Within r2SCAN, Na3PO4 [I-42m] is found to have a D_calc of 2.522 g/cc, a nearest-neighbor distance averaged over all atoms of 1.827 angstrom, a lattice constant a of 4.900 angstrom, a lattice constant c of 8.993 angstrom and a mean distance between the sodium site and the 4 closest atoms of 2.289 angstrom. IrAg7 [Fm-3m, no. 225] (+3% biaxial strain parallel to (001)) was studied in r2SCAN, where its D_calc equals 11.60 g/cc, its nearest-neighbor distance averaged over all atoms equals 2.851 angstrom, its distance from iridium to the closest atom in its first coordination shell equals 2.851 angstrom, its largest Ir–ligand distance in the first coordination shell equals 2.957 angstrom and its out-of-plane strain normal to (001) equals -4.511 %. Zn3InAlSe3S3 [P1, no. 1] was studied in r2SCAN, where its D_calc equals 4.357 g/cc, its nearest-neighbor distance averaged over all atoms equals 2.359 angstrom, its lattice constant a equals 6.794 angstrom, its lattice parameter b equals 6.829 angstrom, its lattice constant c equals 7.448 angstrom and its average bond length from Se to its 3 closest atoms equals 2.457 angstrom. Within r2SCAN, KScO2 [P63/mmc, no. 194] is found to have a D_calc of 3.536 g/cc, a nearest-neighbor distance averaged over all atoms of 2.287 angstrom, a lattice constant a of 3.211 angstrom, a lattice constant c of 12.21 angstrom and a mean distance between the scandium site and the 6 closest atoms of 2.149 angstrom. When KScO2 (α-NaFeO2 type, R-3m) is measured, the density is 3.46 g/cm³ (powder). Na2MgBrClI2 [Immm, no. 71] was studied in r2SCAN, where its D_calc equals 3.379 g/cc, its nearest-neighbor distance averaged over all atoms equals 2.827 angstrom, its lattice constant a equals 4.829 angstrom, its lattice parameter b equals 5.241 angstrom, its lattice constant c equals 17.07 angstrom and its mean distance between the sodium site and the 9 closest atoms equals 3.498 angstrom. Within r2SCAN, Lu3YO6 [P3m1, no. 156] is found to have a D_calc of 9.145 g/cc, a nearest-neighbor distance averaged over all atoms of 2.229 angstrom, a lattice constant a of 3.589 angstrom, a lattice constant c of 11.55 angstrom and an average distance from the Lu site to its first coordination shell of 2.300 angstrom. Within r2SCAN, CaCuAl4Ge2 [R-3m] is found to have a D_calc of 3.847 g/cc, a nearest-neighbor distance averaged over all atoms of 2.570 angstrom, a lattice constant a of 4.112 angstrom, a lattice constant c of 31.55 angstrom and a mean distance between the copper site and the 8 closest atoms of 2.497 angstrom. NbRu2 [P63/mmc] was studied in r2SCAN, where its D_calc equals 10.94 g/cc, its nearest-neighbor distance averaged over all atoms equals 2.676 angstrom, its lattice constant a equals 2.776 angstrom, its lattice constant c equals 13.42 angstrom and its mean distance between the niobium site and the 12 closest atoms equals 2.796 angstrom.